SrCu2SiP (space group I4mm, tetragonal)
functional: r²SCAN
worst-axis ρ_0λ: 20.5 ×10⁻¹⁶ Ω m²

MgZrMn2Ge2 (space group P4mm)
functional: r²SCAN
modulus of rigidity (G): 63.1 GPa
elastic modulus (E): 154 GPa
Poisson ratio: 0.22
volumetric mass density: 5.93 g/cc
bulk modulus: 92.3 GPa
universal anisotropy factor A_U: 0.20

La2Pt5Si (space group Imm2)
functional: r²SCAN
V/N: 21.4 Å³ per atom

NiIr2Ge4 (nickel iridium germanide) (space group C2/m, monoclinic)
functional: r²SCAN
unscreened Drude ħω_p: 3.91 eV
minimum Drude plasma frequency over polarization directions: 2.84 eV
energy of the lowest plasmon mode: 19.52 eV
solar-weighted absorptance of an optically thick sample: 48 %
light transmittance τ_v of a 10 nm layer: 25 %
hyperbolic bandwidth: 0.00 eV